First-principles data

Compound & Space group & System & Theory & Electronic density of states near the Fermi level (within about 0.4 eV) [states/eV per atom] \\
\hline
MoWCSi & No. 156 & neutral Si vacancy defect, 36-site supercell & r²SCAN & 0.465 \\
TaTiSi$_4$ & No. 22 & Sc dopant on a Ta site, dopant: Sc, 16.7% & r²SCAN & 0.260 \\
half-Heusler BiCuMg & No. 216 & neutral Mg vacancy defect, 24-site supercell & PBE+D3 & 0.243 \\
Ru$_2$Si & No. 62 & - & optB86b-vdW & 0.774 \\
ZrGa3 & C2/m & - & LDA & 0.249 \\
B2 PdAl & - & neutral antisite Pd on the Al sublattice, 32-site supercell & AM05 & 0.322 \\
NbSe2 & P63/mmc & neutral Nb interstitial, 36-atom cell & LDA & 0.567 \\
BiPbBaSbS$_6$ & No. 8 & - & r²SCAN & 0.179 \\